{"compound": "Ca3AsN", "space_group": "Pnma, No. 62", "method": "DFT (r2SCAN)", "bulk elastic modulus [GPa]": 65}
{"compound": "2H-LiTaSe2", "method": "DFT (r2SCAN)", "bulk elastic modulus [GPa]": 73}
{"compound": "HgZr(AsO4)2", "space_group": "C2/m, No. 12", "method": "DFT (r2SCAN)", "bulk elastic modulus [GPa]": 40}
{"compound": "BeICl", "space_group": "Cmmm, No. 65", "method": "r2SCAN+rVV10", "bulk elastic modulus [GPa]": 13}
{"compound": "LiTi3N4", "space_group": "C2/m, No. 12", "method": "DFT (r2SCAN)", "bulk elastic modulus [GPa]": 241}
{"compound": "ReAuP4", "space_group": "C2/m, No. 12", "system": "nonmagnetic calculation", "method": "DFT (r2SCAN)", "bulk elastic modulus [GPa]": 142}
{"compound": "Yb2ScTaO6", "space_group": "P21/c, No. 14", "method": "DFT (r2SCAN)", "bulk elastic modulus [GPa]": 178}
{"compound": "CdZrO3", "space_group": "R3c, No. 161", "method": "DFT (r2SCAN)", "bulk elastic modulus [GPa]": 177}
{"compound": "KI5O13", "space_group": "C2", "method": "r2SCAN+rVV10", "bulk elastic modulus [GPa]": 27}
{"compound": "Li9Nb3Cd2", "space_group": "P4/mmm, No. 123", "method": "DFT (PBEsol)", "bulk elastic modulus [GPa]": 32}
{"compound": "Mo2OsB2", "space_group": "Pnnm, No. 58", "method": "DFT (r2SCAN)", "bulk elastic modulus [GPa]": 339}
{"compound": "CaTi3N4", "space_group": "R-3m, No. 166", "method": "DFT (r2SCAN)", "bulk elastic modulus [GPa]": 239}
{"compound": "pyrite-type PbO2", "method": "DFT (r2SCAN)", "bulk elastic modulus [GPa]": 161, "measured": "PbO2 (rutile type, P42/mnm): bulk modulus = 175 GPa"}
{"compound": "HoTiTaO6", "space_group": "Pna21, No. 33", "method": "DFT (r2SCAN)", "bulk elastic modulus [GPa]": 200}
{"compound": "RbInSBr2", "space_group": "Cmce", "method": "r2SCAN+rVV10", "bulk elastic modulus [GPa]": 16}
{"compound": "LuSeF", "space_group": "P4/nmm, No. 129", "method": "DFT (r2SCAN)", "bulk elastic modulus [GPa]": 104}